Crystal & Symmetry & measured & Method & Largest spin moment on one atom [μB] \\
\hline
Mg$_3$CoGe$_2$O$_8$ & P2$_1$/c, #14 & - & r²SCAN & 2.690 \\
NaFeO$_2$ & C2/m, #12 & NaFeO2 (β, Pna21): ordered moment = 4.2 μB (for Fe, 290 K) & SCAN & 4.084 \\